{"formula": "Sc₃MnNi₂ (110)", "sg": "P4/mmm, No. 123", "case": "4.4 Å thick film", "xc": "DFT-r2SCAN", "density of states within about 0.2 eV of the Fermi level [states/eV per atom]": 0.917, "spin polarisation near the Fermi level [%]": -17.94, "largest spin moment on one atom [μB]": 3.760}
{"formula": "IrPdZnSn (100)", "sg": "I4̄m2, No. 119", "case": "10.3 Å thick film", "xc": "DFT-r2SCAN", "density of states within about 0.2 eV of the Fermi level [states/eV per atom]": 0.385}
{"formula": "HfZr₂N (010)", "sg": "Immm, No. 71", "case": "4.4 Å thick film", "xc": "DFT-r2SCAN", "density of states within about 0.2 eV of the Fermi level [states/eV per atom]": 0.587}
{"formula": "Sc₅PdNi₄ (110)", "sg": "P4/mmm, No. 123", "case": "6.7 Å thick film", "xc": "r2SCAN+rVV10", "remark": "doubtful", "density of states within about 0.2 eV of the Fermi level [states/eV per atom]": 0.699}
{"formula": "Ga3NAsSb", "sg": "Imm2", "case": "(100) surface, 3.7 Å film", "xc": "DFT-PBEsol", "density of states within about 0.2 eV of the Fermi level [states/eV per atom]": 0.147}
{"formula": "TlFeBr3", "sg": "Pnma", "case": "(001) surface, 7.5 Å film", "xc": "DFT (LDA)", "density of states within about 0.2 eV of the Fermi level [states/eV per atom]": 1.353, "spin polarisation near the Fermi level [%]": -100, "largest spin moment on one atom [μB]": 3.332}
{"formula": "RhCo4Ga5", "sg": "P4/mmm", "case": "(110) surface, 4.1 Å film", "xc": "DFT (LDA)", "density of states within about 0.2 eV of the Fermi level [states/eV per atom]": 1.390, "spin polarisation near the Fermi level [%]": -58.53, "largest spin moment on one atom [μB]": 0.694}
{"formula": "Sr2P", "sg": "R-3m", "case": "(11-20) surface, 6.7 Å film", "xc": "DFT-PBEsol", "density of states within about 0.2 eV of the Fermi level [states/eV per atom]": 0.651}
{"formula": "TaFeGe", "sg": "Pnma", "case": "(010) surface, 7.6 Å film", "xc": "TM", "density of states within about 0.2 eV of the Fermi level [states/eV per atom]": 0.696, "spin polarisation near the Fermi level [%]": -0.76, "largest spin moment on one atom [μB]": 2.313}
{"formula": "Sc3Zn2Ga", "sg": "P4/mmm", "case": "(110) surface, 9.3 Å film", "xc": "r2SCAN+SOC", "density of states within about 0.2 eV of the Fermi level [states/eV per atom]": 0.999}
{"formula": "TaPtCuZn", "sg": "F-43m", "case": "(110) surface, 13.0 Å film", "xc": "OFR2", "density of states within about 0.2 eV of the Fermi level [states/eV per atom]": 0.597}
{"formula": "LiFeO₃ (100)", "sg": "Pnna, No. 52", "case": "7.1 Å thick film", "xc": "DFT-PBEsol", "remark": "not the ground state", "density of states within about 0.2 eV of the Fermi level [states/eV per atom]": 0.348, "spin polarisation near the Fermi level [%]": -76.99, "largest spin moment on one atom [μB]": 1.870}